Calculated properties

Compound & Case & Functional & Remark & Stable charge across the gap of β-Ga2O3 [e] \\
\hline
near-interface V_O–F defect in the a-Al$_{2}$O$_{3}$/β-Ga$_{2}$O$_{3}$($\bar{2}$01) stack & 6.0 Å into β-Ga$_{2}$O$_{3}$ from interface 1 & DFT-r2SCAN & one site in one model; shallow levels aren't counted & 1 \\